crystal & space group & system & functional & result \\
\hline
rhombohedral Al6 B1 P7 & R3m & arsenic substitutional on phosphorus (site 4 of 7), 1 in every 21 substituted & DFT (r2SCAN) & cell length a 3.796 Å; c lattice constant 65.50 Å; average nearest-neighbor distance at the 4-coordinate dopant site 2.409 Å; volume change per atom 0.535 % \\
trigonal intermetallic Ti$_2$Co$_5$Ag$_3$ & P3m1 & cadmium substitutional on silver (site 1 of 3), dopant: Cd, 16.7% & DFT (PBEsol) & cell length a 2.663 Å; c lattice constant 22.12 Å; average nearest-neighbor distance at the 12-coordinate dopant site 2.722 Å; volume change per atom 0.828 % \\
tetragonal indium oxide In$_3$O$_4$ & I4$_1$/amd & - & DFT (r2SCAN) & cell length a 6.566 Å; c lattice constant 9.277 Å \\
AgTl2AsSe4 & P1 & Hg substituting for Ag, 1 in 4 & DFT (r2SCAN) & cell length a 6.543 Å; b-axis length 6.599 Å; c lattice constant 6.757 Å; average nearest-neighbor distance at the 3-coordinate dopant site 2.699 Å; volume change per atom 1.071 % \\